beta-Si3N4 (P63/m), O on N's site next to a vacancy of N, on the N site with 3 Si neighbours at a mean 1.73 Å and the N site with 3 Si neighbours at a mean 1.74 Å, net spin 0 μB at charge -2 and 1 μB at charge -3; DD-r2SCAN; transition level above valence band (-2/-3): 5.62 eV; transition level below conduction band (-2/-3): 1.33 eV
an extra F atom in amorphous Ta2N, in one cell, at the most stable site, with nearby atoms Ta 2.07, Ta 2.09, Ta 2.51 Å away, without zero-point energy; PBEsol on rescaled r2SCAN geometries (remark: not checked against measurements; a site's energy may be too low, if the glass itself settled; a most stable site has a host atom moved to another place, and a lower one may have been missed; a learned potential made the glass); solution energy at the most stable site (per atom, from F2 gas): -3.28 eV